First-principles data

When an O atom (bonded to 3 In and 1 Zn; to 3 In and 2 Zn without the defect; 3.80 Å from the defect) at interstitial H (charge -1; as H on metal; nearest metals Ga at 1.8 Å, Zn at 1.8 Å, Zn at 2.0 Å, Ga at 2.7 Å and In at 3.5 Å) in melt-quenched amorphous InGaZnO$_4$ (quench rate 270 K/ps) is calculated with LAK on r2SCAN geometries (remark: such values missed their lab check; a learned potential made the glass; usually not the lowest form at this charge), the ¹⁷O NMR quadrupolar coupling parameter C_Q is 2.52 MHz.
When an O atom (bonded to 1 In and 2 Zn; to 2 In and 2 Zn without the defect; 3.11 Å from the defect) at an O vacancy holding two H (charge +2; as one H on metal and a hydroxyl; the missing O was bonded to 1 In and 3 Zn; nearest metals Zn at 1.7 Å, Zn at 2.2 Å, Zn at 2.2 Å, In at 2.5 Å and Zn at 3.0 Å) in amorphous InGaZnO_x (In/Ga/Zn molar ratio 2/1/3) is calculated with HSE06 on r2SCAN geometries (remark: such values missed their lab check; a learned potential made the glass), the ¹⁷O NMR quadrupolar coupling parameter C_Q is -3.95 MHz.
When an O atom (bonded to 1 In and 2 Ga at 1.85 to 2.08 Å) in amorphous In-Ga-Zn oxide (In:Ga:Zn = 4:2:3) (defect-free, quenched sample 1) is calculated with r2SCAN with semicore states (remark: such values missed their lab check; a learned potential made the glass), the ¹⁷O NMR quadrupolar coupling parameter C_Q is 5.63 MHz.
We ran LAK on r2SCAN geometries on an O atom (bonded to 2 In and 2 Ga; 3.51 Å from the defect) at interstitial H (charge -1; as H on metal; nearest metals Ga at 1.7 Å, In at 2.0 Å, Ga at 3.1 Å, Ga at 3.2 Å and Ga at 3.2 Å) in non-crystalline In-Ga oxide of metal composition In:Ga = 1:5 (remark: such values missed their lab check; a learned potential made the glass; usually not the lowest form at this charge; includes a lasting rearrangement of the glass; the sign means little, as η is near 1) and found that its ¹⁷O NMR quadrupolar coupling parameter C_Q is -2.37 MHz.
When an O atom (bonded to 2 Ga and 1 Zn; 3.09 Å from the defect) at an O vacancy holding one H (charge +1; as H on metal; the missing O was bonded to 2 Ga and 2 Zn; nearest metals Ga at 1.8 Å, Zn at 2.1 Å, Ga at 2.4 Å, Zn at 2.6 Å and Ga at 3.4 Å) in non-crystalline Ga-Zn oxide of metal composition Ga:Zn = 2:1 is calculated with r2SCAN meta-GGA (remark: such values missed their lab check; a learned potential made the glass), the ¹⁷O NMR quadrupolar coupling parameter C_Q is 5.35 MHz and the asymmetry parameter of the nuclear quadrupole interaction is 0.13.
When an O atom (bonded to 1 In and 2 Ga; 3.52 Å from the defect) at interstitial H (charge +1; as a hydroxyl; nearest metals Ga at 2.5 Å, Ga at 2.6 Å, Ga at 2.6 Å, In at 2.8 Å and In at 2.9 Å) in non-crystalline In-Ga oxide of metal composition In:Ga = 2:1 is calculated with r2SCAN meta-GGA (remark: such values missed their lab check; a learned potential made the glass; the sign means little, as η is near 1), the ¹⁷O NMR quadrupolar coupling parameter C_Q is 4.50 MHz and the asymmetry parameter of the nuclear quadrupole interaction is 0.92.
We ran LAK on r2SCAN geometries on an O atom (bonded to 2 In and 2 Zn; 3.22 Å from the defect) at an O vacancy holding one H (charge -1; as H on metal; the missing O was bonded to 1 Ga and 2 Zn; nearest metals Zn at 1.6 Å, Zn at 1.7 Å, Zn at 2.1 Å, Zn at 2.2 Å and Zn at 3.3 Å) in amorphous InGaZnO_x (In/Ga/Zn molar ratio 1/1/4) (remark: such values missed their lab check; a learned potential made the glass; it may ionize in a larger cell; metals trap two of the electrons, and in HSE06 such forms are almost never as stable as charge +1; includes a lasting rearrangement of the glass) and found that its ¹⁷O NMR quadrupolar coupling parameter C_Q is -3.05 MHz.
When an O atom (bonded to 3 In and 1 Zn at 2.00 to 2.29 Å) in non-crystalline In-Zn oxide of metal composition In:Zn = 5:1 (pristine, quenched model 1) is calculated with LAK on r2SCAN geometries (remark: such values missed their lab check; a learned potential made the glass), the ¹⁷O NMR quadrupolar coupling parameter C_Q is -2.16 MHz.